Computed values

triclinic silicon dioxide (space group No. 1) was studied in HSE06@PBE, where its calculated widest gap near the Fermi level equals 7.498 eV and its calculated gap between filled and empty levels equals 7.498 eV. When SiO2 (phase not stated) is measured, the band gap is 9.0 eV (indirect).
Within DFT-PBEsol, Ga substituting for Si (site 1 of 2) in SnGe3Si2N8 (space group Pm) (1 in 4) (remark: doubtful: the moment doesn't fit the electron count, so bands are partly filled on this k-mesh) is found to have a calculated widest gap near the Fermi level of 1.922 eV and a calculated gap between filled and empty levels of 0.000 eV.
Within PBE+D3(BJ), CuAu-ordered InAlAs2 (space group P-4m2) is found to have a calculated widest gap near the Fermi level of 0.480 eV and a calculated gap between filled and empty levels of 0.480 eV.
Neutral antisite vanadium on the Hf sublattice in monoclinic Hf$_{2}$TiVO$_{8}$ (space group No. 10) (24 atoms/cell) was studied in r2SCAN+rVV10 (remark: doubtful), where its calculated widest gap near the Fermi level equals 0.616 eV.